The reaction C5H9O2* → C4H9* + CO2 at a full inhibitor layer of pivalic acid (bound by tBuCOOH → C5H9O2* + ½ H2; 3.8 per nm²) on bare Ru(0001) (1.57 nm² cell) was studied in optB88-vdW//r2SCAN+rVV10 (remark: r2SCAN+rVV10 missed its lab check on layers' densities and losses; a higher saddle may lie on the way; other bonds change too), where its activation energy equals 1.73 eV.
Interstitial F next to interstitial H in alpha-quartz SiO2 (P3221) (net spin 1 μB at charge +1 and 0 μB at charge 0, in a metastable form at charge 0) was studied in HSE06 + one-dimensional multiphonon theory (remark: from an extrapolated curve; such values missed their lab check badly, and real capture can be far faster), where its direct multiphonon-emission cross section for valence-band hole capture at 300 K, q = 0 equals 9.9e-18 cm², its direct multiphonon-emission cross section for valence-band hole capture at 150 K, q = 0 equals 2.3e-18 cm², its direct multiphonon-emission cross section for valence-band hole capture at 450 K, q = 0 equals 3.1e-17 cm², its C_p (300 K, direct multiphonon capture, defect charge q = 0 before capture) equals 5.6e-11 cm³/s and its E_a(σ_p) near 300 K, q = 0 before capture equals 0.07 eV.